Computed values

* HfCo₂Ir [P4/mmm]: DFT-r2SCAN plasma frequency 3.32 eV, rms band velocity at the Fermi level 2.99 ×10⁵ m/s, resistivity–mean free path product (ρλ) 14.9 ×10⁻¹⁶ Ω m², smallest intraband plasma frequency 1.71 eV, plasma frequency along the direction where it is highest 3.88 eV, resistivity–mean free path product along the best axis 11.2 ×10⁻¹⁶ Ω m²
* NiRh₃Ga₂ [P4/mmm]: DFT-r2SCAN plasma frequency 4.21 eV, rms band velocity at the Fermi level 4.55 ×10⁵ m/s, resistivity–mean free path product (ρλ) 16.6 ×10⁻¹⁶ Ω m², smallest intraband plasma frequency 3.67 eV, plasma frequency along the direction where it is highest 4.45 eV, resistivity–mean free path product along the best axis 13.9 ×10⁻¹⁶ Ω m²
* MnNi7Bi2As2 [I4/mmm]: DFT-r2SCAN plasma frequency 4.22 eV, rms band velocity at the Fermi level 4.77 ×10⁵ m/s, resistivity–mean free path product (ρλ) 15.0 ×10⁻¹⁶ Ω m², smallest intraband plasma frequency 2.67 eV, plasma frequency along the direction where it is highest 4.81 eV, resistivity–mean free path product along the best axis 11.8 ×10⁻¹⁶ Ω m²
* Sr₃Cu₄As₄ [P-3m1]: DFT-r2SCAN plasma frequency 2.75 eV, rms band velocity at the Fermi level 3.80 ×10⁵ m/s, resistivity–mean free path product (ρλ) 27.2 ×10⁻¹⁶ Ω m², smallest intraband plasma frequency 0.50 eV, plasma frequency along the direction where it is highest 3.35 eV, resistivity–mean free path product along the best axis 18.4 ×10⁻¹⁶ Ω m²
* CoPt3Bi8 [P2/m]: r2SCAN+rVV10 plasma frequency 3.82 eV, rms band velocity at the Fermi level 6.64 ×10⁵ m/s, resistivity–mean free path product (ρλ) 24.1 ×10⁻¹⁶ Ω m², smallest intraband plasma frequency 3.24 eV, plasma frequency along the direction where it is highest 4.42 eV, resistivity–mean free path product along the best axis 17.9 ×10⁻¹⁶ Ω m²
* RbCu2CrS4 [Ama2]: DFT-r2SCAN plasma frequency 1.07 eV, rms band velocity at the Fermi level 1.85 ×10⁵ m/s, resistivity–mean free path product (ρλ) 85.8 ×10⁻¹⁶ Ω m², smallest intraband plasma frequency 0.38 eV, plasma frequency along the direction where it is highest 1.61 eV, resistivity–mean free path product along the best axis 43.6 ×10⁻¹⁶ Ω m²
* Fe₃Pd₃Pt₂ [Pmmm]: DFT-r2SCAN plasma frequency 5.57 eV, rms band velocity at the Fermi level 5.73 ×10⁵ m/s, resistivity–mean free path product (ρλ) 11.9 ×10⁻¹⁶ Ω m², smallest intraband plasma frequency 5.35 eV, plasma frequency along the direction where it is highest 5.68 eV, resistivity–mean free path product along the best axis 10.6 ×10⁻¹⁶ Ω m²
* Mg₅Au₂ [Ibam]: DFT-r2SCAN plasma frequency 6.46 eV, rms band velocity at the Fermi level 9.32 ×10⁵ m/s, resistivity–mean free path product (ρλ) 11.7 ×10⁻¹⁶ Ω m², smallest intraband plasma frequency 6.21 eV, plasma frequency along the direction where it is highest 6.71 eV, resistivity–mean free path product along the best axis 10.8 ×10⁻¹⁶ Ω m²
* LaIr₂Ge₂ [P4/nmm]: DFT-r2SCAN plasma frequency 3.85 eV, rms band velocity at the Fermi level 4.54 ×10⁵ m/s, resistivity–mean free path product (ρλ) 16.1 ×10⁻¹⁶ Ω m², smallest intraband plasma frequency 2.04 eV, plasma frequency along the direction where it is highest 4.48 eV, resistivity–mean free path product along the best axis 12.2 ×10⁻¹⁶ Ω m²
* Zr₂CuSb₃ [P-4m2]: DFT-r2SCAN plasma frequency 3.50 eV, rms band velocity at the Fermi level 5.00 ×10⁵ m/s, resistivity–mean free path product (ρλ) 23.0 ×10⁻¹⁶ Ω m², smallest intraband plasma frequency 1.80 eV, plasma frequency along the direction where it is highest 4.09 eV, resistivity–mean free path product along the best axis 17.7 ×10⁻¹⁶ Ω m²
* Pt2GaCrO8 [Cmmm]: DFT-r2SCAN plasma frequency 1.51 eV, rms band velocity at the Fermi level 1.74 ×10⁵ m/s, resistivity–mean free path product (ρλ) 40.6 ×10⁻¹⁶ Ω m², smallest intraband plasma frequency 1.18 eV, plasma frequency along the direction where it is highest 1.89 eV, resistivity–mean free path product along the best axis 27.2 ×10⁻¹⁶ Ω m²
* Pt₂Cu₂Au₃ [P-1]: DFT-r2SCAN plasma frequency 5.49 eV, rms band velocity at the Fermi level 7.37 ×10⁵ m/s, resistivity–mean free path product (ρλ) 12.8 ×10⁻¹⁶ Ω m², smallest intraband plasma frequency 5.13 eV, plasma frequency along the direction where it is highest 5.67 eV, resistivity–mean free path product along the best axis 11.9 ×10⁻¹⁶ Ω m²